DFT results

compound & symmetry & method & formation enthalpy [eV atom⁻¹] \\
\hline
InGa$_{6}$N$_{7}$ & R3 & MACE-MPA-0+D3(BJ) (machine-learned potential) & -0.53 \\